Simulation summary

unsupported 6-cation-layer (111) slab cleaved from ferroelectric o-Hf0.5Zr0.5O2 (Pca21), polar axis c, Hf and Zr in alternate planes, with 1 × (OH⁻ added on the positive face and H⁺ added on the negative face), doped with 1 Ge for Hf per 45 Å² cell, dopants in the middle layers by r2SCAN+rVV10 (remark: not checked against measurements) -> ECN_av(Ge) 5.4, average Ge–ligand distance in the first coordination shell 1.920 Å, mean Bader charge qB of germanium 2.48 e, mean bond-vector change far from the dopant atoms 0.01 Å